formula & system & method & remark & ΔBE(O 1s) relative to the O mean in the defect-free film [eV] \\
\hline
amorphous InGaZnO4 of low density (5.53 g/cm³) & O atom (neighbours Ga at 1.82 Å (which has 4 O), In at 2.07 Å (4 O), In at 2.20 Å (5 O); 2.48 Å from the defect) at interstitial H (charge -1; as H on metal; nearest metals In at 2.0 Å, In at 2.0 Å, Zn at 2.4 Å, Zn at 2.9 Å and In at 3.1 Å) & r2SCAN ΔSCF & not checked against measurements; a learned potential made the glass; usually not the lowest form at this charge; without the cell's charged background, about 0.2 eV higher per unit of positive charge & -0.40 \\